Task: estimate the r2SCAN+rVV10 result for CsCa4Bi3 in P4/mmm.
Answer: volume 42.3 Å³ per atom

Q: What does r2SCAN+U give for Na3LiFe4O8 in P4_332?
A: The magnetic moment is 0.00 μB per atom.